crystal  symmetry  case  method  remark  result
germanium  Fd-3m  recoiling Ge atom, struck atom bonded to 4 Ge, 14.3 eV transferred, single event, 144 atoms per cell, 0 K, initial momentum along [-1 -0.32 -0.49], 54° off the direction to a bonded atom, Ge lying 4.7 Å downrange at a lateral offset of 0.6 Å  r2SCAN molecular dynamics  -  E_pot(t = 58.34 fs) − E_pot(perfect crystal) 8.99 eV; E_pot(t = 91.8 fs) − E_pot(perfect crystal) 8.98 eV; E_pot(t = 133.47 fs) − E_pot(perfect crystal) 11.80 eV; E_pot(t = 200.97 fs) − E_pot(perfect crystal) 11.48 eV; E_pot(t = 298.44 fs) − E_pot(perfect crystal) 9.63 eV; E_pot(t = 447.39 fs) − E_pot(perfect crystal) 10.21 eV
aluminium nitride  P63mc  recoiling N atom, wurtzite, PKA bonded to 4 Al, 192-atom supercell at 0 K, launched toward a bonded neighbor about 3° off that bond axis, 3° from the direction to a bonded neighbor, 71° from the c axis, impact parameter 0.1 Å with the Al atom 1.9 Å ahead, single trajectory at a PKA energy of 39.1 eV  r2SCAN molecular dynamics  -  E_pot(t = 2.42 fs) − E_pot(perfect crystal) 6.94 eV; E_pot(t = 3.41 fs) − E_pot(perfect crystal) 16.76 eV; E_pot(t = 5.69 fs) − E_pot(perfect crystal) 23.73 eV; E_pot(t = 7.99 fs) − E_pot(perfect crystal) 7.00 eV; E_pot(t = 12.07 fs) − E_pot(perfect crystal) 6.33 eV; E_pot(t = 17.24 fs) − E_pot(perfect crystal) 10.76 eV
Al2O3  -  recoiling O atom, corundum structure, bonded to 4 Al, 190-atom cell at 0 K, kicked along [1 -0.64 -0.36 -0.5], 54° from pointing at a bonded neighbour, on a line that passes 0.7 Å from the O atom 2.6 Å ahead, one trajectory after a recoil of 32.6 eV  r2SCAN molecular dynamics  -  E_pot(t = 2.84 fs) − E_pot(perfect crystal) 2.37 eV; E_pot(t = 3.98 fs) − E_pot(perfect crystal) 4.36 eV; E_pot(t = 5.75 fs) − E_pot(perfect crystal) 7.91 eV; E_pot(t = 8.28 fs) − E_pot(perfect crystal) 12.42 eV; E_pot(t = 12.66 fs) − E_pot(perfect crystal) 14.99 eV; E_pot(t = 18.85 fs) − E_pot(perfect crystal) 15.48 eV
Si  Fd-3m  recoiling Si atom, bonded to 4 Si, 144-atom cell at 0 K, kicked along [-0.33 -0.95 -1], 49° from pointing at a bonded neighbour, on a line that passes 0.9 Å from the Si atom 3.7 Å ahead, one trajectory after a recoil of 11.9 eV  r2SCAN molecular dynamics  -  E_pot(t = 3.75 fs) − E_pot(perfect crystal) 0.66 eV; E_pot(t = 5.03 fs) − E_pot(perfect crystal) 1.11 eV; E_pot(t = 7.68 fs) − E_pot(perfect crystal) 2.15 eV; E_pot(t = 11.95 fs) − E_pot(perfect crystal) 3.42 eV; E_pot(t = 16.59 fs) − E_pot(perfect crystal) 3.84 eV; E_pot(t = 24.95 fs) − E_pot(perfect crystal) 5.26 eV
magnesia  Fm-3m  recoiling Mg atom, struck atom bonded to 6 O, 97.2 eV transferred, single event, 184 atoms per cell, 0 K, initial momentum along [-0.1 0.11 -1], 8° off the direction to a bonded atom, O lying 2.1 Å downrange at a lateral offset of 0.3 Å  RPBE on r2SCAN geometries  not checked against measurements  max. PE over trajectory frames (perfect lattice taken as zero) 67.38 eV
trisilicon tetranitride  -  recoiling N atom, one simulation in a 182-atom β-Si3N4 cell at 0 K, 20.6 eV transferred to an atom outside the threefold axes with 3 bonds to Si, momentum tilted approx. 3° from [0001] and 34° from the direction of a bonded neighbour, N atom at forward distance 2.9 Å and lateral offset 0.1 Å  RPBE on r2SCAN geometries  not checked against measurements  max. PE over trajectory frames (perfect lattice taken as zero) 15.88 eV
tungsten disulphide  -  recoiling S atom, 2H polytype, bonded to 3 W, 150-atom cell at 0 K, at r2SCAN+rVV10's lattice, kicked about 3° off the line of one of its bonds, away from that neighbour, 98° from pointing at a bonded neighbour, 133° from the c axis, on a line that passes 0.3 Å from the S atom 4.8 Å ahead, one trajectory after a recoil of 9.95 eV  PBEsol on r2SCAN geometries  not checked against measurements  max. PE over trajectory frames (perfect lattice taken as zero) 8.48 eV
SiGe  F-43m  recoiling Ge atom, bonded to 4 Si, 144-atom cell at 0 K, kicked along [-0.08 -1 -0.75], 33° from pointing at a bonded neighbour, on a line that passes 0.6 Å from the Ge atom 3.9 Å ahead, one trajectory after a recoil of 17.2 eV  r2SCAN molecular dynamics  -  E_pot(t = 60.37 fs) − E_pot(perfect crystal) 10.89 eV; E_pot(t = 91.18 fs) − E_pot(perfect crystal) 13.81 eV; E_pot(t = 134.94 fs) − E_pot(perfect crystal) 13.94 eV; E_pot(t = 199.42 fs) − E_pot(perfect crystal) 11.06 eV; E_pot(t = 296.75 fs) − E_pot(perfect crystal) 7.69 eV; E_pot(t = 444.75 fs) − E_pot(perfect crystal) 8.64 eV